{"compound": "Ba2FeNbO6", "space_group": "No. 123", "system": "+0.8% biaxial strain in the (110) plane", "method": "AM05", "density of states within about 0.2 eV of the Fermi level [states/eV per atom]": 0.254, "spin polarisation near the Fermi level [%]": -45.72, "largest spin moment on one atom [μB]": 3.371}